Computed values

[DFT (LDA)] YLuLa2O6 in P-3m1 (remark: doubtful: it includes the strain energy of another functional's geometry): E_form = -3.5 eV/atom
[PBEsol+SOC] tetragonal Ba2 O6 Pr1 Ru1 in #123, under uniaxial strain of +4.5% in the [100] direction (remark: doubtful: the run may have ended in a false, metastable or unconverged electronic or spin state): net spin moment = 0.1 μB per atom
[SCAN] trigonal C3 Mo1 Si1 V1 in #156: net spin moment = 0.1 μB per atom
[DFT-r2SCAN] rhombohedral F6 Ga1 Sc1 in #148 (remark: doubtful: two programs disagree under PBEsol): mean nearest-neighbour distance = 1.911 Å, a-axis length = 5.192 Å
[MS-B86bl] monoclinic C6H4Br2O2Se in #7, pressurized to 2 GPa (remark: doubtful): hole effective mass (harmonic mean over directions) = 4.082 m0
[DFT (LDA)] monoclinic Ag1 Ge2 Sn1 Te4 in #10, under uniaxial strain of +0.75% in the [010] direction: density of states within about 0.2 eV of the Fermi energy = 0.457 states/eV per atom
[PBEsol+DMFT] orthorhombic Bi1 Fe2 O8 Sb1 in #71: calculated energy band gap = 1.0 eV
[DFT (LDA)] orthorhombic Fe2 Pd3 in #63, up-up-down-down spin configuration: density of states within about 0.4 eV of the Fermi energy = 1.141 states/eV per atom, largest single-site spin moment (m_max) = 2.771 Bohr magnetons, relative energy ΔE (FM start = 0) = 97.72 meV per Fe atom